Simulation summary

Task: estimate the PBEsol on r²SCAN+rVV10 geometries result for a freestanding (100)-oriented Hf0.5Zr0.5O2 thin film 6 cation layers thick, cut from the ferroelectric orthorhombic Pca2_1 phase (polar axis c, Hf and Zr in alternate planes, 1×2 cell, bare, doped with 1 Zn for Hf and 1 O vacancy per 51 Å² cell, dopants in the outermost cation layer at the face with the lower vacuum level before doping) (remark: the same calculation in r2SCAN+rVV10 missed its lab check; the doped film is only metastable with the dopants in the middle; includes a rearrangement of a face with the dopants in the middle).
Answer: segregation energy from the film's middle (negative if favorable) -1.557 eV per Zn

Q: What does r²SCAN on r²SCAN+rVV10 geometries give for a free-standing (-111) film of 6 cation layers cut from monoclinic (P21/c) ZrO2 (bare, doped with 1 Zn for Zr and 1 O vacancy per 44 Å² cell, dopants in the second cation layer) (remark: the same calculation in r2SCAN+rVV10 missed its lab check)?
A: The segregation energy from the film's middle (negative if favorable) is -0.518 eV per Zn.